DFT results

[harmonic transition-state theory on optB88-vdW//rev-vdW-DF2] the reaction cyclo[C(C(C)(CH))CHCHC(CH2)CHCH]* → cyclo[C(C(C)2)CHCHC(CH2)CHCH]* + H* on Ru(0001) (remark: the same calculation in rev-vdW-DF2 missed its lab check on barriers): log10 of the forward rate constant in s⁻¹ (200 °C) = 8.6, log10 of the forward rate constant in s⁻¹ (300 °C) = 9.4, log10 of the forward rate constant in s⁻¹ (400 °C) = 10.0, log10 of the backward rate constant in s⁻¹ (300 °C, per site at unit coverages) = 8.1
[harmonic transition-state theory on optB88-vdW//rev-vdW-DF2] dissociation of adsorbed cyclo[CCCH(O)CHCHCH] into cyclo[CCCCH(O)CHCH]* and H* on Mo(321) (remark: the same calculation in rev-vdW-DF2 missed its lab check on barriers): log10 of the forward rate constant in s⁻¹ (200 °C) = 3.4, log10 of the forward rate constant in s⁻¹ (300 °C) = 5.1, log10 of the forward rate constant in s⁻¹ (400 °C) = 6.3, log10 of the backward rate constant in s⁻¹ (300 °C, per site at unit coverages) = 4.5